Calculated properties

| compound | space group | functional | states at the Fermi level [per eV per atom] |
|---|---|---|---|
| YZnGa₃ | No. 5 | r2SCAN meta-GGA | 0.22 |
| AgTa₂Te₄ | No. 6 | r2SCAN+rVV10 | 0.39 |
| IrNb₄Se₁₀ | No. 2 | r2SCAN+rVV10 | 0.36 |
| CaIrZnSi₂ | No. 119 | r2SCAN meta-GGA | 0.49 |
| TiW | No. 11 | r2SCAN meta-GGA | 1.30 |
| LaRhPdGa₂ | No. 129 | r2SCAN meta-GGA | 0.44 |
| Pd₃Au₈ | No. 12 | r2SCAN meta-GGA | 0.26 |
| Yb₃P₂S₈ | No. 164 | r2SCAN+rVV10 | 0.50 |
| Gd₂B₅ | No. 14 | r2SCAN meta-GGA | 0.16 |
| Y₄AuTeSe₂ | No. 10 | r2SCAN+rVV10 | 0.51 |
| Sr₂YbCu₂O₄Cl₂ | No. 139 | r2SCAN+U | 0.52 |
| La2Ru2Si | C2/c | r2SCAN meta-GGA | 0.60 |
| SrSeF | No. 71 | r2SCAN meta-GGA | 0.074 |
| CaPt₂AlGe | No. 129 | r2SCAN meta-GGA | 0.56 |
| Pd₆In₂Sb | No. 189 | r2SCAN meta-GGA | 0.34 |
| CePdGa₃ | No. 63 | r2SCAN meta-GGA | 0.44 |